According to rev-vdW-DF2, the (001) surface of eta-AuSn4 in Ccce (13.3 Å film) (remark: doubtful: it includes the strain energy of another functional's geometry) has a surface energy per unit area of 0.60 J/m2.
At the MACE-MPA-0 (machine-learned potential) level, a (110)-oriented surface of SiCO4 in C222_1 (4.4 Å film) shows a surface energy per unit area of 0.57 J/m2.
According to GGA-PBE, a (11-20)-oriented surface of AlB2 in P6/mmm (6.0 Å film) has a surface energy per unit area of 2.16 J/m2.
At the DFT-LDA level, a (10-10)-oriented surface of 6H-ZnS in P6_3mc (10.9 Å film) (remark: doubtful: it includes the strain energy of another functional's geometry) shows a surface energy per unit area of 1.01 J/m2.
At the AM05 level, a (100)-oriented surface of NiCoHfSi2 in I-4m2 (7.4 Å film) (remark: doubtful: it includes the strain energy of another functional's geometry) shows a surface energy per unit area of 2.74 J/m2.
At the SevenNet-l3i5 (machine-learned potential) level, the (010) surface of SnGeO4 in Cmmm (9.8 Å film) shows a surface energy per unit area of 1.00 J/m2.
At the PET-MAD-S 1.6 (machine-learned potential) level, the (100) surface of Al5P2As3 in I-4m2 (4.0 Å film) shows a surface energy per unit area of 0.72 J/m2.
At the CHGNet 0.3.0 (machine-learned potential) level, a (001)-oriented surface of ε-FeSi-type NiSi (9.0 Å film) shows a surface energy per unit area of 0.62 J/m2.
At the GGA-PBE level, a (11-20)-oriented surface of AlGaP2 in P3m1 (5.8 Å film) shows a surface energy per unit area of 0.78 J/m2.
At the MACE-MPA-0+D3(BJ) (machine-learned potential) level, the (010) surface of TiVO4 in Pmn21 (11.1 Å film) shows a surface energy per unit area of 0.91 J/m2.
At the GGA-PBEsol level, the (110) surface of TiAu4 in I4/m (9.1 Å film) shows a surface energy per unit area of 1.48 J/m2.
According to DFT-LDA, a (001)-oriented surface of GeSb in Fm-3m (8.6 Å film) has a surface energy per unit area of 0.49 J/m2.
At the GGA-PBE level, the (11-20) surface of TiTa2NbC4 in R3m (7.9 Å film) shows a surface energy per unit area of 3.29 J/m2.
According to GGA-PBE, the (101) surface of SrCo2As2 in I4/mmm (3.7 Å film) has a surface energy per unit area of 0.97 J/m2.
According to GGA-PBE, a (001)-oriented surface of InCl in Cmcm (6.7 Å film) (remark: doubtful: it includes the strain energy of another functional's geometry) has a surface energy per unit area of 0.12 J/m2.
According to SevenNet-l3i5 (machine-learned potential), the (010) surface of TaNbC2 in C2/m (4.7 Å film) has a surface energy per unit area of 2.86 J/m2.